Simulation summary

## PdAsSe4 (P2/m)
r2SCAN+rVV10 results
λ at the reflectance dip: 470 nm
reflectivity at the bottom of the spectral dip: 44 %